Compound; Symmetry; System; Method; Result
I4 S1 Sb4 Se3; Pm; [100] axis strained uniaxially by -1%; PBE+D3(BJ); "d_max from Se to its first coordination shell 2.799 Å; mean strain normal to the load axis 0.247 %"
HfSn3Se8; Cmmm; at 0.5 GPa; GGA-PBEsol; "d_max from Se to its first coordination shell 3.115 Å; volume change -0.819 %"
InVSe4; P21/c; -0.5% uniaxial strain along [010]; GGA-PBEsol; "d_max from Se to its first coordination shell 2.899 Å; mean strain normal to the load axis 0.124 %"
Au1 Cs1 Se1; Cmcm; [100] axis strained uniaxially by +2.4%; GGA-PBE; "d_max from Se to its first coordination shell 2.452 Å; mean strain normal to the load axis -0.205 %"